SevenNet-l3i5 (machine-learned potential) predicts that a neutral F vacancy in Cs3H2F [P-3m1] (24-atom cell, from the pure elements) has a formation enthalpy of 5.04 eV.
r2SCAN meta-GGA predicts that the (001) surface plane of VCsSe2 [No. 15] (film 10.6 angstroms in thickness) has a conduction band minimum below the vacuum level of 3.93 eV.
MACE-MPA-0 (machine-learned potential) gives substitutional Zn on the Mg site (Zn_Mg) (10-fold site) in SnAuMg4 [No. 166] (1-in-16 replacement) a substitutional energy of 0.39 eV.
PET-OMat-S (machine-learned potential) predicts that IrZr2 [No. 140] has an E_form of -0.70 eV atom⁻¹.